Simulation summary

the product complex of the gas-phase ligand exchange MoOF4 + Al(C2H5)3 → MoO(C2H5)F3 + Al(C2H5)2F, singlet / ωB97X-D3(BJ) / Mo-F distance (bond that the reaction breaks) 2.21 Å / Mo-F Mayer bond order (bond that the reaction breaks) 0.32 / Al-C distance (bond that the reaction breaks) 3.39 Å / Al-C Mayer bond order (bond that the reaction breaks) 0.00 / Mo-C distance (bond that the reaction forms) 2.10 Å / Mo-C Mayer bond order (bond that the reaction forms) 1.14